DFT results

Compound, Symmetry, Case, Functional, Remark, Isotropic ¹⁷O hyperfine constant A_iso [MHz], ¹⁷O dipolar hyperfine coupling T (A∥ = a_iso + 2T) [MHz], ¹⁷O C_Q [MHz], Asymmetry parameter η, N↑ − N↓ in the atom's Voronoi cell [electrons], s contribution to the site's PAW-sphere spin magnetisation [electrons]
HfO2, Pca21, "W on Hf's site, charge -2, spin 1, about C1 symmetry, nucleus: O with 3 Hf at 2.02 to 2.76 Å and 1 W at 2.09 Å, 2.09 Å from the atom with the most spin", DFT-HSE06, this charge is never the stable one; the electron may be partly the host's own, 2.06, 2.61, -2.59, 0.81, 0.067, -0.001